Simulation summary

Task: estimate the DFT (PBEsol) result for W2MoO9 [Cmmm, no. 65] (-2% uniaxial strain along [010]).
Answer: total energy per atom referenced to zero strain 7.059 meV/atom and uniaxial normal stress (compression negative) -7.226 GPa

Task: estimate the DFT (r2SCAN) result for BaPbTi2O6 [Pmm2] (+1.5% biaxial strain in the (100) plane) (remark: doubtful: it relaxed to a cell whose proportions differ from the given one's by over 8%).
Answer: total energy per atom referenced to zero strain 2.909 meV/atom and mean in-plane stress σ_∥ (positive = tensile) 2.522 GPa

Task: estimate the PET-MAD-S 1.6 (machine-learned potential) result for Ta3Ti2V2C7 [R-3m, no. 166] (+1.5% biaxial strain in the (11-20) plane, other dimensions held).
Answer: total energy per atom referenced to zero strain 7.748 meV/atom and mean in-plane stress σ_∥ (positive = tensile) 7.842 GPa

Q: What does GFN1-xTB (tight binding) give for Ti4CN3 [Cmmm, no. 65] (+0.5% biaxial strain in the (100) plane)?
A: The total energy per atom referenced to zero strain is 0.784 meV/atom and the mean in-plane stress σ_∥ (positive = tensile) is 2.107 GPa.

Task: estimate the DFT (PBEsol) result for ReO3-type WO3 (-0.75% biaxial strain in the (110) plane).
Answer: total energy per atom referenced to zero strain 2.335 meV/atom and mean in-plane stress σ_∥ (positive = tensile) -3.480 GPa

Q: What does DFT (PBE) give for Ca2Au2Pb [P4/mbm, no. 127] (-1% uniaxial strain along [110]) (remark: doubtful)?
A: The total energy per atom referenced to zero strain is 0.406 meV/atom.

Q: What does PET-OMAD-S (machine-learned potential) give for monoclinic Na2CO3 (+1.5% biaxial strain in the (001) plane)?
A: The total energy per atom referenced to zero strain is 1.785 meV/atom and the mean in-plane stress σ_∥ (positive = tensile) is 1.635 GPa.

Task: estimate the DFT (PBEsol) result for Ruddlesden–Popper Ba3Zr2O7 (+1.5% shear strain between [110] and [001]).
Answer: total energy per atom referenced to zero strain 0.612 meV/atom and shear stress 0.815 GPa

Task: estimate the DFT (PBE) result for BaPbSn2O6 [Pmm2] (-1% biaxial strain in the (100) plane).
Answer: total energy per atom referenced to zero strain 2.616 meV/atom and mean in-plane stress σ_∥ (positive = tensile) -2.695 GPa

Q: What does MACE-MPA-0 (machine-learned potential) give for ordered Sc0.5In0.5N [C2/m, no. 12] (+4.5% biaxial strain in the (001) plane, other dimensions held)?
A: The total energy per atom referenced to zero strain is 55.13 meV/atom and the mean in-plane stress σ_∥ (positive = tensile) is 14.06 GPa.

Q: What does DFT-LDA give for ZrPtS4 [P2/m, no. 10] (-3% biaxial strain in the (100) plane)?
A: The total energy per atom referenced to zero strain is 17.37 meV/atom and the mean in-plane stress σ_∥ (positive = tensile) is -5.098 GPa.

Task: estimate the revPBE result for rock-salt GeSe [Fm-3m] (+3% biaxial strain in the (001) plane, other dimensions held).
Answer: total energy per atom referenced to zero strain 17.15 meV/atom and mean in-plane stress σ_∥ (positive = tensile) 3.593 GPa

Q: What does MACE-MPA-0 (machine-learned potential) give for Sc2Ti2O7 [C2/m, no. 12] (+1.5% uniaxial strain along [100], other dimensions held)?
A: The total energy per atom referenced to zero strain is 2.386 meV/atom and the uniaxial normal stress (compression negative) is 3.704 GPa.

Q: What does GFN1-xTB (tight binding) give for an isolated sheet of WS2 (+4.5% uniaxial strain along a shortest lattice vector, other dimensions held)?
A: The total energy per atom referenced to zero strain is 19.45 meV/atom and the σ_2D (uniaxial, tensile positive) is 4.398 N/m.

Task: estimate the DFT (r2SCAN) result for 2H-AlN (+0.75% biaxial strain in the (0001) plane).
Answer: total energy per atom referenced to zero strain 1.756 meV/atom and mean in-plane stress σ_∥ (positive = tensile) 3.558 GPa

Q: What does MACE-MPA-0 (machine-learned potential) give for ordered Mg0.4Zn0.6O [Imm2, no. 44] (+2% uniaxial strain along [100])?
A: The total energy per atom referenced to zero strain is 1.796 meV/atom and the uniaxial normal stress (compression negative) is 2.280 GPa.